First-principles data

Q: What does r²SCAN give for GdPt4In (F-43m)?
A: The magnetic moment at the Gd site is 7.04 μB.

Task: estimate the r2SCAN+U result for Sr3Mn2GaO9 (P-3m1).
Answer: magnetic moment at the Mn site 2.49 μB

Task: estimate the r²SCAN result for NiPt8 (I4/mmm).
Answer: magnetic moment at the Ni site 1.27 μB

Task: estimate the r2SCAN+rVV10 result for NaAgNpBr6 (P-31c).
Answer: magnetic moment at the Np site 2.98 μB

Task: estimate the r²SCAN result for HfTiIrCu (F-43m).
Answer: magnetic moment at the Ti site 0.06 μB

Q: What does r2SCAN+U give for CuMn2O4 (Imma)?
A: The magnetic moment at the Cu site is -0.63 μB.

Q: What does r²SCAN give for LaCrOS2 (Pnma)?
A: The magnetic moment at the Cr site is 2.42 μB and the magnetic moment at the O site is 0.03 μB.

Q: What does r2SCAN+U+rVV10 give for C10H18MnN4O10 (C2/m)?
A: The magnetic moment at the Mn site is 4.29 μB.

Task: estimate the r2SCAN+rVV10 result for C15H14Cl2CuN6O2 (P-1).
Answer: magnetic moment at the Cu site 0.60 μB

Task: estimate the r2SCAN+rVV10 result for CoSeI (Pmmn).
Answer: magnetic moment at the Co site 0.22 μB and magnetic moment at the Se site -0.06 μB

Task: estimate the r2SCAN+rVV10 result for K3MnPu2Se6 (C2/m).
Answer: magnetic moment at the Mn site 4.46 μB and magnetic moment at the Pu site 4.56 μB

Task: estimate the r2SCAN+U result for NaCa3Mg3FeSi8O24 (P2).
Answer: magnetic moment at the Fe site 4.02 μB